Q: What does DD-PBE0 + transition-state theory with r2SCAN prefactors give for oxygen vacancy in amorphous In–Zn–O (In:Zn = 1:2) (N = 156 atoms, sample 4) (remark: a learned potential made the glass; not checked against measurements)?
A: The log10 of the defect's diffusivity in cm²/s (charge +2, at 100 °C) is -16.8, the log10 of the defect's diffusivity in cm²/s (charge +2, at 200 °C) is -13.7, the log10 of the defect's diffusivity in cm²/s (charge +2, at 300 °C) is -11.8 and the log10 of the defect's diffusivity in cm²/s (charge +2, at 400 °C) is -10.5.

Q: What does r2SCAN + transition-state theory give for interstitial H in amorphous InGaZnO4 of low density (4.75 g/cm³) (168-atom sample no. 5) (remark: a learned potential made the glass; the activation energy is too high, to judge by measurements)?
A: The log10 of the defect's diffusivity in cm²/s (at 100 °C, Fermi level at the conduction band minimum, with trapping at charge -1) is -21.6, the log10 of the defect's diffusivity in cm²/s (at 200 °C, Fermi level at the conduction band minimum, with trapping at charge -1) is -17.3, the log10 of the defect's diffusivity in cm²/s (at 300 °C, Fermi level at the conduction band minimum, with trapping at charge -1) is -14.4 and the log10 of the defect's diffusivity in cm²/s (at 400 °C, Fermi level at the conduction band minimum, with trapping at charge -1) is -12.5.

Task: estimate the HISS + transition-state theory with r2SCAN prefactors result for oxygen vacancy in amorphous In–Zn–O (In:Zn = 1:5) (N = 150 atoms, sample 3) (remark: a learned potential made the glass; not checked against measurements; the highest saddle's energy is only estimated; corrected for the glass's own relaxation; a lower path may be missing).
Answer: log10 of the defect's diffusivity in cm²/s (charge +2, at 100 °C) -20.9, log10 of the defect's diffusivity in cm²/s (charge +2, at 200 °C) -16.6, log10 of the defect's diffusivity in cm²/s (charge +2, at 300 °C) -13.8 and log10 of the defect's diffusivity in cm²/s (charge +2, at 400 °C) -11.9

Q: What does r2SCAN + transition-state theory give for amorphous indium gallium oxide (In:Ga = 2:1 in atomic ratio) with interstitial hydrogen (N = 180 atoms, sample 2) (remark: a learned potential made the glass; the activation energy is too high, to judge by measurements)?
A: The log10 of the defect's diffusivity in cm²/s (charge +1, at 100 °C) is -16.9, the log10 of the defect's diffusivity in cm²/s (charge +1, at 200 °C) is -13.7, the log10 of the defect's diffusivity in cm²/s (charge +1, at 300 °C) is -11.7 and the log10 of the defect's diffusivity in cm²/s (charge +1, at 400 °C) is -10.2.

Q: What does HSE06 + transition-state theory with r2SCAN prefactors give for V_O in a-In-Ga-Zn-O (In:Ga:Zn = 1:1:4) (N = 156 atoms, sample 1) (remark: a learned potential made the glass; not checked against measurements)?
A: The log10 of the defect's diffusivity in cm²/s (charge +2, at 100 °C) is -24.2, the log10 of the defect's diffusivity in cm²/s (charge +2, at 200 °C) is -19.4, the log10 of the defect's diffusivity in cm²/s (charge +2, at 300 °C) is -16.3 and the log10 of the defect's diffusivity in cm²/s (charge +2, at 400 °C) is -14.1.

Task: estimate the HISS + transition-state theory with r2SCAN prefactors result for an O vacancy in amorphous In-Ga-Zn oxide (In:Ga:Zn = 2:1:2) (161-atom sample no. 5) (remark: a learned potential made the glass; not checked against measurements; corrected for the glass's own relaxation).
Answer: log10 of the defect's diffusivity in cm²/s (at 100 °C, Fermi level at the conduction band minimum, with trapping at charge 0) -24.1, log10 of the defect's diffusivity in cm²/s (at 200 °C, Fermi level at the conduction band minimum, with trapping at charge 0) -19.4, log10 of the defect's diffusivity in cm²/s (at 300 °C, Fermi level at the conduction band minimum, with trapping at charge 0) -16.3 and log10 of the defect's diffusivity in cm²/s (at 400 °C, Fermi level at the conduction band minimum, with trapping at charge 0) -14.1

Task: estimate the HSE06 + transition-state theory with r2SCAN prefactors result for oxygen vacancy in amorphous In–Ga–O (In:Ga = 1:1) (N = 180 atoms, sample 2) (remark: a learned potential made the glass; not checked against measurements; corrected for the glass's own relaxation).
Answer: log10 of the defect's diffusivity in cm²/s (charge +2, at 100 °C) -17.6, log10 of the defect's diffusivity in cm²/s (charge +2, at 200 °C) -14.2, log10 of the defect's diffusivity in cm²/s (charge +2, at 300 °C) -12.0 and log10 of the defect's diffusivity in cm²/s (charge +2, at 400 °C) -10.5

Task: estimate the HISS + transition-state theory with r2SCAN prefactors result for an O vacancy in amorphous In-Ga-Zn oxide (In:Ga:Zn = 1:3:2) (mean over samples) (remark: a learned potential made the glass; not checked against measurements).
Answer: log10 of the defect's diffusivity in cm²/s (charge +2, at 100 °C) -24.9, log10 of the defect's diffusivity in cm²/s (charge +2, at 200 °C) -19.9, log10 of the defect's diffusivity in cm²/s (charge +2, at 300 °C) -16.6 and log10 of the defect's diffusivity in cm²/s (charge +2, at 400 °C) -14.4

Q: What does HISS + transition-state theory with r2SCAN prefactors give for oxygen vacancy in amorphous In–Zn–O (In:Zn = 1:1) (N = 162 atoms, sample 1) (remark: a learned potential made the glass; not checked against measurements; corrected for the glass's own relaxation)?
A: The log10 of the defect's diffusivity in cm²/s (at 100 °C, Fermi level at the conduction band minimum, with trapping at charge 0) is -18.5, the log10 of the defect's diffusivity in cm²/s (at 200 °C, Fermi level at the conduction band minimum, with trapping at charge 0) is -14.7, the log10 of the defect's diffusivity in cm²/s (at 300 °C, Fermi level at the conduction band minimum, with trapping at charge 0) is -12.3 and the log10 of the defect's diffusivity in cm²/s (at 400 °C, Fermi level at the conduction band minimum, with trapping at charge 0) is -10.6.

Task: estimate the HSE06 (relaxed in HSE06) + transition-state theory with r2SCAN prefactors result for V_O in a-In-Ga-Zn-O (In:Ga:Zn = 1:4:1) (N = 174 atoms, sample 7) (remark: a learned potential made the glass; not checked against measurements).
Answer: log10 of the defect's diffusivity in cm²/s (charge +2, at 100 °C) -24.2, log10 of the defect's diffusivity in cm²/s (charge +2, at 200 °C) -19.7, log10 of the defect's diffusivity in cm²/s (charge +2, at 300 °C) -16.7 and log10 of the defect's diffusivity in cm²/s (charge +2, at 400 °C) -14.7

Task: estimate the HSE06 + transition-state theory with r2SCAN prefactors result for interstitial H in amorphous In-Ga-Zn oxide (In:Ga:Zn = 3:2:1) (174-atom sample no. 2) (remark: a learned potential made the glass; the activation energy is too high, to judge by measurements).
Answer: log10 of the defect's diffusivity in cm²/s (charge +1, at 100 °C) -15.5, log10 of the defect's diffusivity in cm²/s (charge +1, at 200 °C) -12.6, log10 of the defect's diffusivity in cm²/s (charge +1, at 300 °C) -10.7 and log10 of the defect's diffusivity in cm²/s (charge +1, at 400 °C) -9.4

Q: What does HSE06 + transition-state theory with r2SCAN prefactors give for an O vacancy in amorphous In-Ga oxide (In:Ga = 1:2) (mean over samples) (remark: a learned potential made the glass; not checked against measurements)?
A: The log10 of the defect's diffusivity in cm²/s (charge +2, at 100 °C) is -20.9, the log10 of the defect's diffusivity in cm²/s (charge +2, at 200 °C) is -16.6, the log10 of the defect's diffusivity in cm²/s (charge +2, at 300 °C) is -13.9 and the log10 of the defect's diffusivity in cm²/s (charge +2, at 400 °C) is -12.0.

Q: What does HSE06 + transition-state theory with r2SCAN prefactors give for V_O in a-In-Ga-Zn-O (In:Ga:Zn = 2:1:1) (N = 171 atoms, sample 4) (remark: a learned potential made the glass; not checked against measurements; the highest saddle's energy is only estimated; corrected for the glass's own relaxation)?
A: The log10 of the defect's diffusivity in cm²/s (charge +2, at 100 °C) is -16.4, the log10 of the defect's diffusivity in cm²/s (charge +2, at 200 °C) is -13.3, the log10 of the defect's diffusivity in cm²/s (charge +2, at 300 °C) is -11.3 and the log10 of the defect's diffusivity in cm²/s (charge +2, at 400 °C) is -9.9.

Q: What does HISS + transition-state theory with r2SCAN prefactors give for oxygen vacancy in amorphous In–Ga–O (In:Ga = 1:5) (N = 180 atoms, sample 3) (remark: a learned potential made the glass; not checked against measurements; corrected for the glass's own relaxation)?
A: The log10 of the defect's diffusivity in cm²/s (charge +2, at 100 °C) is -29.2, the log10 of the defect's diffusivity in cm²/s (charge +2, at 200 °C) is -23.2, the log10 of the defect's diffusivity in cm²/s (charge +2, at 300 °C) is -19.3 and the log10 of the defect's diffusivity in cm²/s (charge +2, at 400 °C) is -16.6.

Q: What does r2SCAN + transition-state theory give for amorphous gallium zinc oxide (Ga:Zn = 5:1 in atomic ratio) with interstitial hydrogen (N = 174 atoms, sample 6) (remark: a learned potential made the glass; the activation energy is too high, to judge by measurements)?
A: The log10 of the defect's diffusivity in cm²/s (charge +1, at 100 °C) is -23.8, the log10 of the defect's diffusivity in cm²/s (charge +1, at 200 °C) is -18.9, the log10 of the defect's diffusivity in cm²/s (charge +1, at 300 °C) is -15.6 and the log10 of the defect's diffusivity in cm²/s (charge +1, at 400 °C) is -13.3.

Q: What does DD-PBE0 + transition-state theory with r2SCAN prefactors give for an O vacancy in amorphous In-Ga-Zn oxide (In:Ga:Zn = 4:2:3) (168-atom sample no. 6) (remark: a learned potential made the glass; not checked against measurements; corrected for the glass's own relaxation)?
A: The log10 of the defect's diffusivity in cm²/s (charge +2, at 100 °C) is -17.6, the log10 of the defect's diffusivity in cm²/s (charge +2, at 200 °C) is -13.9, the log10 of the defect's diffusivity in cm²/s (charge +2, at 300 °C) is -11.6 and the log10 of the defect's diffusivity in cm²/s (charge +2, at 400 °C) is -10.1.

Q: What does DD-PBE0 + transition-state theory with r2SCAN prefactors give for V_O defect in amorphous Ga2O3 (average of all samples) (remark: a learned potential made the glass; not checked against measurements)?
A: The log10 of the defect's diffusivity in cm²/s (at 100 °C, Fermi level at the conduction band minimum, with trapping at charge 0) is -47.1, the log10 of the defect's diffusivity in cm²/s (at 200 °C, Fermi level at the conduction band minimum, with trapping at charge 0) is -37.3, the log10 of the defect's diffusivity in cm²/s (at 300 °C, Fermi level at the conduction band minimum, with trapping at charge 0) is -30.9 and the log10 of the defect's diffusivity in cm²/s (at 400 °C, Fermi level at the conduction band minimum, with trapping at charge 0) is -26.4.

Q: What does r2SCAN + transition-state theory give for V_O in a-In-Ga-Zn-O (In:Ga:Zn = 1:1:2) (N = 162 atoms, sample 5) (remark: a learned potential made the glass; not checked against measurements)?
A: The log10 of the defect's diffusivity in cm²/s (charge +2, at 100 °C) is -18.1, the log10 of the defect's diffusivity in cm²/s (charge +2, at 200 °C) is -14.6, the log10 of the defect's diffusivity in cm²/s (charge +2, at 300 °C) is -12.4 and the log10 of the defect's diffusivity in cm²/s (charge +2, at 400 °C) is -10.8.

Q: What does HSE06 (relaxed in HSE06) + transition-state theory with r2SCAN prefactors give for V_O in a-In-Ga-Zn-O (In:Ga:Zn = 3:1:2) (N = 168 atoms, sample 6) (remark: a learned potential made the glass; not checked against measurements; corrected for the glass's own relaxation; a lower path may be missing)?
A: The log10 of the defect's diffusivity in cm²/s (charge +2, at 100 °C) is -20.7, the log10 of the defect's diffusivity in cm²/s (charge +2, at 200 °C) is -16.5, the log10 of the defect's diffusivity in cm²/s (charge +2, at 300 °C) is -13.8 and the log10 of the defect's diffusivity in cm²/s (charge +2, at 400 °C) is -11.9.

Task: estimate the HSE06 + transition-state theory with r2SCAN prefactors result for H interstitial in amorphous In-Ga-Zn-O (In:Ga:Zn = 1:3:6) (N = 154 atoms, sample 6) (remark: a learned potential made the glass; the activation energy is too high, to judge by measurements).
Answer: log10 of the defect's diffusivity in cm²/s (at 100 °C, Fermi level at the conduction band minimum, with trapping at charge -1) -14.1, log10 of the defect's diffusivity in cm²/s (at 200 °C, Fermi level at the conduction band minimum, with trapping at charge -1) -11.4, log10 of the defect's diffusivity in cm²/s (at 300 °C, Fermi level at the conduction band minimum, with trapping at charge -1) -9.7 and log10 of the defect's diffusivity in cm²/s (at 400 °C, Fermi level at the conduction band minimum, with trapping at charge -1) -8.5

Task: estimate the HSE06 + transition-state theory with r2SCAN prefactors result for V_O in a-In-Ga-Zn-O (In:Ga:Zn = 1:2:1) (N = 171 atoms, sample 6) (remark: a learned potential made the glass; not checked against measurements).
Answer: log10 of the defect's diffusivity in cm²/s (charge +2, at 100 °C) -19.2, log10 of the defect's diffusivity in cm²/s (charge +2, at 200 °C) -15.4, log10 of the defect's diffusivity in cm²/s (charge +2, at 300 °C) -13.0 and log10 of the defect's diffusivity in cm²/s (charge +2, at 400 °C) -11.3

Q: What does HSE06 (relaxed in HSE06) + transition-state theory with r2SCAN prefactors give for interstitial H in amorphous In-Ga oxide (In:Ga = 3:1) (180-atom sample no. 3) (remark: a learned potential made the glass; the activation energy is too high, to judge by measurements)?
A: The log10 of the defect's diffusivity in cm²/s (charge +1, at 100 °C) is -17.2, the log10 of the defect's diffusivity in cm²/s (charge +1, at 200 °C) is -13.8, the log10 of the defect's diffusivity in cm²/s (charge +1, at 300 °C) is -11.6 and the log10 of the defect's diffusivity in cm²/s (charge +1, at 400 °C) is -10.1.

Task: estimate the r2SCAN + transition-state theory result for V_O in a-In-Ga-Zn-O (In:Ga:Zn = 5:1:3) (average of all samples) (remark: a learned potential made the glass; not checked against measurements).
Answer: log10 of the defect's diffusivity in cm²/s (at 100 °C, Fermi level at the conduction band minimum, with trapping at charge 0) -19.7, log10 of the defect's diffusivity in cm²/s (at 200 °C, Fermi level at the conduction band minimum, with trapping at charge 0) -15.9, log10 of the defect's diffusivity in cm²/s (at 300 °C, Fermi level at the conduction band minimum, with trapping at charge 0) -13.4 and log10 of the defect's diffusivity in cm²/s (at 400 °C, Fermi level at the conduction band minimum, with trapping at charge 0) -11.7